{"formula": "Au_5 on bare Ge(100)-p(2×2) with tilted (buckled) dimers", "case": "no reaction with the surface", "xc": "r2SCAN+rVV10", "remark": "this method missed its lab check; may include a change of the surface itself; rests on an intact structure that is metastable against reacting with the surface", "energy of the heaped or upright form less the flat-lying form [eV]": 0.36}
{"formula": "wurtzite CdS", "sg": "P63mc", "case": "interstitial Si", "xc": "r2SCAN+rVV10 with HSE06 band edges", "remark": "a lower state may be missing; a charge may not be stable", "ε(+2/+1) − Ev [eV]": 1.72, "Ec − ε(+2/+1) [eV]": 0.51, "ε(+1/0) − Ev [eV]": 1.79, "Ec − ε(+1/0) [eV]": 0.43}
{"formula": "bare Ru(0001) surface", "case": "reaction [C5HF6O2]* + Ru(EtCp)2 → EtCp* + [C5HF6O2]Ru(EtCp)* (Ru(EtCp)2 = bis(ethylcyclopentadienyl)ruthenium) at a full inhibitor layer of hexafluoroacetylacetone (enol) (bound by Hhfac → C5HO2F6* + ½ H2; 2.5 per nm²), 1.57 nm² supercell, gas pressure 10 Pa", "xc": "transition-state theory on r2SCAN+rVV10", "remark": "not checked against measurements; from a constrained structure, not a true saddle; with estimated vibrations", "log10 of the attempt frequency for reaction from the adsorbed state in s⁻¹ at 250 °C": 12.8, "decadic logarithm of the rate coefficient in s⁻¹ for reaction out of the adsorbed state at 250 °C": -46.4}
{"formula": "the reaction Ir(MeCp)(chd)(g) + 12 NH3(g) → Ir(s) + 12 HCN(g) + 39/2 H2(g)", "case": "chd: 1,3-cyclohexadiene", "xc": "CCSD(T) with measured sublimation enthalpies", "ΔH(298 K) of reaction [eV]": 19.96}